one He atom on defective freestanding ML 1H-MoS2 (single S vacancy in the top plane), at the transition state for permeation by HSE06-D3(BJ) on r²SCAN+rVV10 geometries → size of the largest atomic moment that opposes the main one (in its PAW sphere) 0.57 μB, size of the largest atomic moment (in its PAW sphere) 0.68 μB, calculated band gap at Γ for a periodic sheet of 80 atoms 1.07 eV